Calculated properties

| crystal | space group | system | theory | remark | result |
|---|---|---|---|---|---|
| In5IrZr | #123 | neutral In vacancy (12-fold site), 28-atom cell, from the pure elements | r²SCAN+SOC | - | E_form 0.3 eV |
| ordered Cd0.8Zn0.2Te | #8 | - | rev-vdW-DF2 | doubtful: it includes the strain energy of another functional's geometry | enthalpy of formation -0.4 eV per atom |